HSE run on Hf2TlC MAX phase(10-10) surface, 8.6 Å film finished: workfunction = 3.62 eV
r²SCAN run on Fe9PtPd2(0001) surface (P-3m1, no. 164), 19.1 Å film finished: workfunction = 4.89 eV
HSE run on MoRu4Al3(100) surface (I4/mmm, no. 139), 10.6 Å film finished: workfunction = 4.83 eV
r²SCAN run on Hf3Pd2NiGaAl2, (010)-cut slab, about 12 Å thick ({10-10} on the underlying hexagonal axes), with Au for the outermost Pd finished: workfunction = 4.26 eV
GGA-PBEsol run on MgTiN2 (R-3m), (10-10) surface, 5.2 Å film finished: workfunction = 3.83 eV
HSE run on AuSnBi2(100) surface (Pmmn, no. 59), 5.9 Å film finished: workfunction = 4.28 eV
r²SCAN run on MgZr4Zn (P4/mmm), (110) surface, 4.4 Å film finished: workfunction = 3.78 eV
HSE run on Rh2NiAl4(0001) surface (R-3m, no. 166), 20.0 Å film finished: workfunction = 4.36 eV
r²SCAN run on CaYS2 (P63/mmc), (11-20) surface, 3.9 Å film finished: workfunction = 2.77 eV
vdW-DF3-opt2 run on V3W3Ge2(10-10) surface (R32, no. 155), 3.9 Å film finished: workfunction = 4.48 eV
SCAN+rVV10 run on Ta2VC2, (11-20)-cut slab, about 9 Å thick (on the ordered crystal's own axes), with Hf for the outermost Ta finished: workfunction = 3.18 eV
r²SCAN run on Hf2PdAu3 (P4mm), (110) surface, 9.9 Å film finished: workfunction = 4.57 eV
DFT-LDA run on Mg3Au2Zn (P4/mmm), (110) surface, 11.7 Å film finished: workfunction = 3.85 eV
r²SCAN+D3(BJ) run on Sc5ZrAu4(110) surface (P4/mmm, no. 123), 9.3 Å film finished: workfunction = 3.58 eV
GGA-PBEsol run on TbNi2P2 (I4/mmm), (100) surface, 5.7 Å film finished: workfunction = 3.95 eV
GGA-PBEsol run on IrRhNi2Al4, (11-20)-cut slab, about 8 Å thick ({110} on the underlying cubic axes), with Ag for the outermost Al finished: workfunction = 4.89 eV